monoclinic Si₅S₆ (C2/m) was studied in PBEsol, where its avg. NN distance at the Si site (6 neighbors) equals 2.482 Å.
Within r2SCAN+D3(BJ), monoclinic Si₄GeSSe₉ (Cm) is found to have an avg. NN distance at the Si site (6 neighbors) of 2.446 Å.
monoclinic CoSi (C2/m) was studied in r2SCAN, where its avg. NN distance at the Si site (6 neighbors) equals 2.334 Å.